Computed values

We ran HISS on fergusonite lutetium orthoniobate in C2/c (remark: doubtful) and found that its CBM effective mass is 1.39 m₀.
When Y₂SnTe₄ in Cm is calculated with TASK (remark: doubtful), the CBM effective mass is 0.44 m₀.
When TaNbO₅ in Pm (+0.8% (001) biaxial strain) is calculated with r2SCAN meta-GGA (remark: doubtful), the CBM effective mass is 0.50 m₀.
We ran DFT (PBEsol) on Ag₂HgSiSTe₃ in Cm and found that its CBM effective mass is 0.09 m₀.
We ran r2SCAN meta-GGA on YAl₂BN₄ in P2/m and found that its CBM effective mass is 0.44 m₀.
When C₁₄H₁₆Cl₂N₂O₆ in P1̄ (pressurized to 4 GPa) is calculated with rVV10 (remark: doubtful: the cell isn't fully relaxed), the CBM effective mass is 7.07 m₀.
We ran r²SCAN+D3(BJ) on Hf₃TiS₈ in R3̄m and found that its CBM effective mass is 0.62 m₀.
We ran DFT (PBEsol) on In₄Al₃N₇ in R3m (lattice fixed to that of Sc₄Al₃N₇) and found that its CBM effective mass is 0.35 m₀.
We ran DFT-LDA on In2Se5 in Cc and found that its CBM effective mass is 0.25 m₀.
We ran r2SCAN meta-GGA on C in C2/m (-1% uniaxial strain along [100]) and found that its CBM effective mass is 0.42 m₀. Measurements on unstrained C (diamond, Fd-3m) find an electron mass of 0.386 m_e (single crystal, conductivity, time-resolved cyclotron resonance).
We ran r²SCAN+D3(BJ) on silicon(IV) selenide in P3̄m1 (+2.25% (0001) biaxial strain) and found that its CBM effective mass is 0.32 m₀.
We ran TASK on silicon(IV) bromide in I4̄3m and found that its CBM effective mass is 1.97 m₀.
When tetrabromomethane in I4̄2m (pressurized to 3 GPa) is calculated with rVV10, the CBM effective mass is 0.87 m₀.
We ran HSE06 hybrid DFT on Si₃CSe₈ in C2 and found that its CBM effective mass is 0.84 m₀.
When LuAgMo₂O₈ in P3̄m1 (pressurized to 20 GPa) is calculated with r²SCAN+SOC, the CBM effective mass is 1.40 m₀.
We ran revTPSS on polar orthorhombic zirconium(IV) oxide (+1.5% (010) biaxial strain) (remark: doubtful) and found that its CBM effective mass is 1.30 m₀.
We ran r2SCAN meta-GGA on In₃Y₄BN₈ in P3m1 and found that its CBM effective mass is 0.12 m₀.
We ran DFT (PBEsol) on Sr₂TaNbN₂O₄ in P4cc and found that its CBM effective mass is 0.52 m₀.
We ran HLE16 on NaGaSbH in P6₃mc and found that its CBM effective mass is 0.10 m₀.
When ZnIn4P4Se in R3m (+0.8% biaxial strain in the (0001) plane) is calculated with r2SCAN meta-GGA, the CBM effective mass is 0.08 m₀.
We ran DFT-LDA on Tl₂NbO₃F in I4mm (remark: doubtful: it relaxed to a cell whose proportions differ from the given one's by over 8%) and found that its CBM effective mass is 0.41 m₀.
When C₄H₈Cl₂N₈Zn in P2₁/c is calculated with r²SCAN+D3(BJ), the CBM effective mass is 2.74 m₀.
When Ca₂Ge₄Se₃S₃ in P2/m is calculated with HSE06 hybrid DFT, the CBM effective mass is 0.23 m₀.
We ran r2SCAN meta-GGA on CsPo in Pbam ((001) biaxial strain, ε∥ = +3%, ε⊥ = 0) and found that its CBM effective mass is 0.79 m₀.
We ran r2SCAN meta-GGA on CaPb₃Ge₂O₈ in C2 (+1% [010] uniaxial strain) and found that its CBM effective mass is 1.28 m₀.
When Cd2Zn4S5Te in P3 (-4.5% biaxial strain in the (0001) plane, other dimensions held) is calculated with DFT (PBEsol), the CBM effective mass is 0.15 m₀.
When SrY₂Se₄ in P2/m is calculated with DFT-LDA, the CBM effective mass is 0.42 m₀.
When InGa₃Al₄As₈ in C2 is calculated with r2SCAN meta-GGA, the CBM effective mass is 0.13 m₀.
When TiSn₄C₅ in P3m1 is calculated with r²SCAN+rVV10, the CBM effective mass is 0.71 m₀.
We ran r²SCAN+D3(BJ) on GaAl₃P₂Sb₂ in Amm2 (-1% [001] uniaxial strain) and found that its CBM effective mass is 0.20 m₀.
When C₄H₅N₃O₂ in P1 (+1% [010] uniaxial strain) is calculated with DFT-LDA (remark: doubtful), the CBM effective mass is 2.85 m₀.
We ran r2SCAN meta-GGA on Ag2AsOF5 in Imm2 and found that its CBM effective mass is 0.53 m₀.